* MnZnS2 in Cm, biaxial ε∥ = +1%, (001) plane: r2SCAN+rVV10 net magnetization 0.00 μB/atom
* Mn2Te3 in R-3c, +1.6% biaxial strain in the (0001) plane: WC net magnetization 0.00 μB/atom
* Ba2ZrFeO6 in Fm-3m: r2SCAN meta-GGA net magnetization 0.40 μB/atom
* Fe3Co4Ni2Si3 in P-3m1, biaxial ε∥ = -2%, (0001) plane: GGA-PBE net magnetization 1.08 μB/atom
* ZrCoH3 in Cmcm, spins ferromagnetic: vdW-DF-C09 net magnetization 0.00 μB/atom
* NbMn2Al in Fm-3m: GGA-PBE net magnetization 0.50 μB/atom
* Ba2Mn2Sb3Bi in I4mm, biaxial ε∥ = +3%, (001) plane: GGA-PBE net magnetization 0.00 μB/atom
* CoPd3Ni2 in Amm2: GGA-PBEsol net magnetization 0.74 μB/atom